1. LiBa2AlS4 (space group P21/m, #11): B3PW91 theoretical maximum bandgap in the neighbourhood of the Fermi energy 3.672 eV, theoretical E_LUMO − E_HOMO 3.672 eV
2. Sc2GaAlN4 (space group P1, #1): DFT-r2SCAN lattice constant a 3.066 Å, b-axis length 5.308 Å, unit cell dimension c 5.330 Å, ρ 4.917 g cm⁻³, mean NN distance 2.110 Å, average distance from Al to its 6 nearest neighbors 2.109 Å
3. MgZrPdZn (space group F-43m), (110) surface, 9.2 Å film: DFT-r2SCAN mean NN distance 2.715 Å, extent of the slab's atomic coordinates along the surface normal 7.032 Å, minimum atomic pair distance r_min 2.653 Å
4. ZrAg2In (space group Fm-3m), (110) surface, 7.1 Å film: r2SCAN+SOC theoretical Eg 0.00 eV
5. Ge3Si3C2 (space group Pm, #6): DFT-HSE06 theoretical Eg 0.00 eV
6. CaHBr2 (space group P-1, #2), chlorine at the bromine position (site 2 of 2), 1 of 16 replaced: PET-OMat-S (machine-learned potential) substitution energy -0.56 eV
7. Sc3In2Se6, slab cut parallel to the (010) plane, around 12 Å in thickness, indices relative to the ordered structure's axes: DFT-HSE06 work function 5.12 eV
8. (010) anti-PbCl2-type rubidium telluride surface, 11.0 Å thick layer: DFT-r2SCAN electron affinity χ 1.32 eV [experimental value: Rb2Te (phase not stated): electron affinity = 0.5 eV]